Calculated properties

We ran ADP (force field) on cubic Cu in Im-3m (P = 9 GPa) and found that its relative enthalpy ΔH (vs. HCP) is 38.69 meV per atom.